Calculated properties

Crystal & Symmetry & Case & Functional & Remark & Result \\
\hline
amorphous La$_2$Si$_2$O$_7$ network & - & reaction Si-O + H2S → Si-SH + H-O of one molecule with one Si-O bond, at one 1.66 Å bond picked as typical, with the attacked Si bonded to 4 O, and the leaving O to 2 Si at an angle of 118° to the bond & r2SCAN+rVV10 & a learned potential made the glass; other bonds change too & zero-point vibrational energy correction for the pre-reactive complex with respect to the separated molecule and glass 0.14 eV; ZPE correction to ΔE$_{rxn}$ (relative to the separated gas molecule and glass) 0.16 eV \\
N substituting for O, with H added, near the a-HfO$_2$/a-InGa$_3$Zn$_2$O$_8$ interface & - & 2.3 Å into the amorphous InGa3Zn2O8 from interface 1 & HISS & one site in one model; a metastable level in HSE06; the glass itself may hold the carrier; the passivant doesn't stay bonded at the defect; includes a wider rearrangement of the stack; its depth differs with its charge; the same calculation in HSE06 missed its lab check & +5/+4 CTL referenced to the VBM of amorphous InGa$_3$Zn$_2$O$_8$ 2.92 eV \\
F-terminated α-Al$_2$O$_3$(0001) (10.2 F/nm²) & - & reaction Al(CH3)* + 2 F* → Al vacancy + AlF2(CH3)(g) at a top Al atom (originally bonded to 3 F and 3 O), in a rebuilt form of the surface, 1.37 nm² cell & rev-vdW-DF2//r2SCAN+rVV10 & not checked against measurements; a state may be metastable; the surface has many rebuilt forms, and lower ones may exist & desorption energy of the etching product 3.91 eV \\
polar orthorhombic HfO$_2$ & Pca2$_1$ & H interstitial complexed with La incorporated on the Hf sublattice, charge -1, spin 1/2, about C1 symmetry, nucleus: Hf with 7 O at 2.00 to 2.29 Å and 1 H at 2.21 Å, 2.21 Å from the atom with the most spin & hybrid DFT (HSE06) & this charge is never the stable one; the electron may be partly the host's own; the isotropic part lacks core polarization & ¹⁷⁷Hf HFC principal value A$_{ii}$ (lowest in magnitude) 1.24 MHz; ¹⁷⁷Hf HFC principal value A$_{ii}$ (second largest in magnitude) 1.63 MHz; hafnium-177 hyperfine interaction tensor eigenvalue farthest from zero 20.7 MHz \\
α-cristobalite SiO$_2$(101) with a single-silanol density of 4.9 nm⁻² & - & reaction O-Pd(acac)* + N2H4 → O-Pd(NHNH2)* + Hacac (co-reactant's ligand exchange; following O-H* + Pd(acac)2 → O-Pd(acac)* + Hacac; the grafted Pd is bonded to one O and one OH of the surface), 1.63 nm² cell & RPBE//r2SCAN+rVV10 & not checked against measurements; includes a rearrangement of the surface & ΔE$_{ads}$ of the pre-reaction complex (negative when bound) -1.14 eV \\
4H-polytype SiC(0001) with every topmost Si atom bearing one OH & - & ordered monolayer of the silanetriol C6H8O3Si (O-H* + R-Si(OH)3 → O-Si(OH)2R* + H2O, R = phenyl), 4.07 molecules per nm², 2 per cell & r2SCAN+rVV10 on rev-vdW-DF2 geometries & this kind of calculation missed its lab check; on the hexagonally stacked one of this polytype's two terraces; such changes were mostly too negative; the silanes aren't cross-linked; the uncoated slab has two close forms, which differ in work function & ΔΦ (vacuum level shift, no band bending) -0.07 eV \\
a single Co adatom on Cu(100) with Ge in a quarter of its top layer & - & - & transition-state theory on r2SCAN+rVV10 & not checked against measurements; the adatom is metastable, as it's lower once it enters or rearranges the surface; the added element's arrangement is assumed; the prefactor is assumed, and may be tenfold off & exchange rate per path with a surface atom at 25 °C 3.5e+06 s⁻¹; exchange rate per path with a surface atom at 100 °C 5.9e+07 s⁻¹; exchange rate per path with a surface atom at 250 °C 1.5e+09 s⁻¹; exchange rate per path with a surface atom at 400 °C 8.9e+09 s⁻¹ \\
m-ZrO$_2$ & - & C interstitial, net spin 0 μB at charge 0 and 1 μB at charge -1, in a metastable form at charge 0 & hybrid DFT (HSE06) & one charge is never the lowest (negative U); such energies were too low in their lab check & vertical luminescence energy for conduction-band electron capture, initial defect charge 0 0.15 eV; vertical photoionization energy for electron emission from charge state -1 3.09 eV \\